At the RPBE//rev-vdW-DF2 level, the reaction Mo(CH2CHCH2)Cp(CO)2* + O* → Mo(cyclo[CCHCHCHCH])(CH2CHCH2)(CO)2* + OH* on Mo(321) (remark: this method puts whole depositions too far uphill) shows a surface reaction energy ΔE, each adsorbate in its own cell of -0.22 eV.
At the r2SCAN+rVV10//rev-vdW-DF2 level, ring opening of adsorbed cyclo[CCCCHCHCH] to CCHCHCHCC* on Ir(111) (remark: the same calculation in rev-vdW-DF2 missed its lab check) shows an intrinsic activation energy of the surface step, from the adsorbed reactant of 0.94 eV.
According to HSE06 on r2SCAN geometries, a Zn atom (neighbours O at 1.88, 1.88 and 1.99 Å; nearest metal Zn at 2.76 Å; 2.18 Å from the defect) at an O vacancy (charge +1; the missing O was bonded to 1 Ga and 3 Zn; nearest metals Ga at 1.7 Å, Zn at 1.9 Å, Zn at 2.2 Å, Zn at 2.7 Å and Zn at 3.3 Å) in amorphous Ga-Zn oxide (Ga:Zn = 1:5) (remark: not checked against measurements; a learned potential made the glass; the structure isn't a minimum in HSE06; the isotropic part lacks core polarization; this form is never the stable one in HSE06) has a zinc-67 isotropic hyperfine constant of 11.9 MHz, a principal value of A(⁶⁷Zn) with the smallest magnitude of 8.0 MHz, a ⁶⁷Zn hyperfine principal value (intermediate in magnitude) of 11.1 MHz and a largest-magnitude principal value of the ⁶⁷Zn hyperfine tensor of 16.6 MHz.
At the r2SCAN-D4//ωB97X-D3(BJ) level, the gas-phase dissociative ionization e⁻ + SiF3(NEtMe) → SiF3 + NEtMe⁺ (rearranged) + 2 e⁻ (remark: not checked against measurements) shows a thermochemical threshold Eth(0 K) of 9.52 eV.